Simulation summary

With OFR2, we obtain for cubic Pd₆Cu₂B (palladium copper boride) (Fm3̄m, cubic) a density of electronic states g(E) within roughly 0.2 eV on either side of the Fermi level of 0.590 states/eV per atom.

With HISS, we obtain for CsCl-type GaCo (+2.4% [001] uniaxial strain) a density of electronic states g(E) within roughly 0.2 eV on either side of the Fermi level of 0.289 states/eV per atom and a mean magnitude of the group velocity on the Fermi surface of 3.322 10⁵ m/s.

Calculations on rhombohedral Al₅PAs₄ (R3̄m, rhombohedral) with r²SCAN yield a density of electronic states g(E) within roughly 0.2 eV on either side of the Fermi level of 0.316 states/eV per atom.

Calculations on orthorhombic NbFe₂B₄ (niobium iron boride) (Immm, orthorhombic) with PBEsol yield a density of electronic states g(E) within roughly 0.2 eV on either side of the Fermi level of 0.613 states/eV per atom, a spin polarisation in the vicinity of the Fermi level of -60.54 % and a maximum atom-resolved spin moment of 1.001 μB.